Computed values

| crystal | theory | remark | barrier along the proposed path, relative to the gas-phase reactant [eV] |
|---|---|---|---|
| Cl-transfer step from adsorbed MoOCl3 to the Mo(111) surface, MoOCl3* → MoOCl2* + Cl* | rev-vdW-DF2 | this method missed its lab check; it probably has a faster way to split; no saddle, as the path falls straight to the products; a reactant or product has no intact minimum; further bonds break past the saddle | -6.23 |
| Cl-transfer step from adsorbed Al(CH3)Cl2 to the Ru(0001) surface, Al(CH3)Cl2* → Al(CH3)Cl* + Cl* | optB88-vdW//rev-vdW-DF2 | the same calculation in rev-vdW-DF2 missed its lab check; the path may not begin at the reactant's pose; no saddle, as the path falls straight to the products | -2.25 |